GeBi2Te4 (R3m), As substituting for Te (next to 6 Bi), 25% As by r2SCAN+rVV10 → cell parameter a 4.184 Å, cell length c 41.12 Å, average distance from the impurity site to the 6 nearest atoms 2.986 Å, ΔV/V (per-atom volumes) -9.027 %
Nb$_{4}$C$_{2}$PS (P-6m2), substitutional N on the C site, biaxial ε$_{∥}$ = +2.4% on (0001), doping level 1/8 by RPBE (remark: doubtful: it includes the strain energy of another functional's geometry) → ΔE$_{sub}$ -0.28 eV